Calculated properties

[transition-state theory on r2SCAN+rVV10] amorphous HfO2 with 6.7 F per nm², reaction MoO2Cl2 → MoO2Cl* + Cl* (with one of the surface's O pulled off it and onto the Mo in the product's settled form), 1.19 nm² cell, gas at 10 Pa (remark: this method missed its lab check on sticking probabilities; includes a rearrangement of the surface; one patch of a glass that a learned potential made; the slab has a lower form): Arrhenius activation energy at 250 °C, relative to the adsorbed state = 0.57 eV, log10 of the first-order pre-exponential factor for reaction of the adsorbed species in s⁻¹ at 250 °C = 12.9, log10[k(250 °C)/s⁻¹] for the adsorbed precursor state reacting = 7.5, log10 of the forward rate per site in s⁻¹ at 250 °C, ignoring the reverse reaction = 4.2
[transition-state theory on HSE06-D3(BJ)//r2SCAN+rVV10] non-crystalline SiO2 with 4.1 surface OH groups per square nanometer, reaction C4H11O2Si* + H2 → C4H12O2Si + H* at a full inhibitor layer of butyltrihydroxysilane (bound by Si(nBu)(OH)3 + H* → SiC4H11O2* + H2O; 2.8 per nm²), 1.45 nm² slab cell, gas phase at 10 Pa (remark: r2SCAN+rVV10 missed its lab check on layers' densities and losses; one patch of a glass that a learned potential made; the slab has a lower form): Arrhenius activation energy at 250 °C, relative to the adsorbed state = 2.62 eV, log10[k(250 °C)/s⁻¹] for the adsorbed precursor state reacting = -14.9, log10 of the backward rate constant (s⁻¹) at 250 °C = -4.2, EA (Arrhenius) for volatile product desorption at 250 °C = 1.31 eV, log10[k_des(product) (s⁻¹)] at 250 °C = 6.8, log10 of the fraction of impinging molecules that react at 250 °C = -27.4
[transition-state theory on r2SCAN+rVV10] bare Cu(111), reaction Ru(chd)(CO)3 → Ru(CO)3* + chd* (Ru(chd)(CO)3 = tricarbonyl(1,3-cyclohexadiene)ruthenium) at a full inhibitor layer of acetylacetone (enol) (bound by Hacac → C5H7O2* + ½ H2; 2.7 per nm²), 1.48 nm² cell, gas at 10 Pa (remark: not checked against measurements; from a constrained structure, not a true saddle; the inhibitors move aside, over an unknown barrier; with estimated vibrations): Arrhenius activation energy at 250 °C, relative to the adsorbed state = 0.46 eV, log10 of the first-order pre-exponential factor for reaction of the adsorbed species in s⁻¹ at 250 °C = 14.1, log10[k(250 °C)/s⁻¹] for the adsorbed precursor state reacting = 9.6, log10 of the backward rate constant (s⁻¹) at 250 °C = 4.3, log10 of the forward rate per site in s⁻¹ at 250 °C, ignoring the reverse reaction = -2.0
[transition-state theory on r2SCAN+rVV10] bare W(110), reaction Mo(cht)(CO)3 → Mo(cht)(CO)2* + CO* (Mo(cht)(CO)3 = tricarbonyl(cycloheptatriene)molybdenum) at a full inhibitor layer of butanal (bound by butanal → C4H7O* + ½ H2; 4.0 per nm²), 1.48 nm² cell, gas at 10 Pa (remark: not checked against measurements; from a constrained structure, not a true saddle; the inhibitors move aside, over an unknown barrier; with estimated vibrations): Arrhenius activation energy at 250 °C, relative to the adsorbed state = 1.48 eV, log10 of the first-order pre-exponential factor for reaction of the adsorbed species in s⁻¹ at 250 °C = 9.7, log10[k(250 °C)/s⁻¹] for the adsorbed precursor state reacting = -4.5, log10 of the backward rate constant (s⁻¹) at 250 °C = -0.9, log10 of the forward rate per site in s⁻¹ at 250 °C, ignoring the reverse reaction = -13.9
[transition-state theory on rev-vdW-DF2//r2SCAN+rVV10] bare ruthenium(0001), reaction CCTBA → Co2(CO)5(C6H10)* + CO* (CCTBA = dicobalt hexacarbonyl tert-butylacetylene) at a full inhibitor layer of butanethiol (bound by BuSH → C4H9S* + ½ H2; 5.7 per nm²), 1.57 nm² slab cell, gas phase at 10 Pa (remark: not checked against measurements; a surface atom is drawn up, over an unknown barrier; from a constrained structure, not a true saddle; the inhibitors move aside, over an unknown barrier; with estimated vibrations): Arrhenius activation energy at 250 °C, relative to the adsorbed state = 5.76 eV, log10[k(250 °C)/s⁻¹] for the adsorbed precursor state reacting = -46.0, log10 of the fraction of impinging molecules that react at 250 °C = -60.2
[transition-state theory on r2SCAN+rVV10] (NH2 + H)/Si(100)-(2×1) (1 NH2 and 1 H per dimer, all NH2 on the same side of the row), reaction MoO2Cl2 → MoOCl2* + O*, 1.18 nm² slab cell, gas phase at 10 Pa (remark: this method missed its lab check on sticking probabilities; an approximate top, which may be no true saddle; its electronic state is in doubt; with estimated vibrations): Arrhenius activation energy at 250 °C, relative to the adsorbed state = 0.65 eV, log10 of the first-order pre-exponential factor for reaction of the adsorbed species in s⁻¹ at 250 °C = 12.8, log10[k(250 °C)/s⁻¹] for the adsorbed precursor state reacting = 6.5, log10 of the backward rate constant (s⁻¹) at 250 °C = -5.0, log10 of the fraction of impinging molecules that react at 250 °C = -1.8
[transition-state theory on optB88-vdW//r2SCAN+rVV10] β-phase Si3N4 (0001) facet with areal densities [Cl] = 6.0 nm⁻² and [NH] = 6.0 nm⁻², reaction Cl* + HfCp(NMe2)3 → NMe2* + Hf(C5H5)Cl(NMe2)2 (HfCp(NMe2)3 = (cyclopentadienyl)tris(dimethylamido)hafnium), 1.50 nm² slab cell, gas phase at 10 Pa (remark: r2SCAN+rVV10 missed its lab check on sticking probabilities): Arrhenius activation energy at 250 °C, relative to the adsorbed state = 2.75 eV, log10[k(250 °C)/s⁻¹] for the adsorbed precursor state reacting = -18.0, log10 of the backward rate constant (s⁻¹) at 250 °C = -22.4, log10 of the fraction of impinging molecules that react at 250 °C = -30.1
[transition-state theory on rev-vdW-DF2//r2SCAN+rVV10] OH-terminated wz-CoO(0001), 5.7 bridge-bonded OH per nm², a model for cobalt's native oxide, reaction O-H* + HfCp2Me2 → O-Hf(C5H5)2Me* + CH4 (HfCp2Me2 = bis(cyclopentadienyl)dimethylhafnium), 1.40 nm² slab cell, gas phase at 10 Pa (remark: this method missed its lab check on sticking probabilities; an approximate top, which may be no true saddle; the saddle covers only part of the step; this method nearly closes the oxide's gap): Arrhenius activation energy at 250 °C, relative to the adsorbed state = 0.39 eV, log10[k(250 °C)/s⁻¹] for the adsorbed precursor state reacting = 7.7, log10 of the backward rate constant (s⁻¹) at 250 °C = -6.1, log10 of the fraction of impinging molecules that react at 250 °C = -4.8